Computed values

tetragonal Sr2TeSe2 [I4/mmm, No. 139], external pressure of 2 GPa
functional: GGA-PBEsol
CBM effective mass: 0.30 m₀

In2AlGa3Se6 [P-1], P-1 order with 40% unlike pairs
functional: rev-vdW-DF2
CBM effective mass: 0.18 m₀

orthorhombic ordered Ta0.5Nb0.5N [Imm2, No. 44]
functional: LDA
CBM effective mass: 0.46 m₀

rhombohedral CdAl4Sb4S [R3m, No. 160]
functional: mTASK
CBM effective mass: 0.26 m₀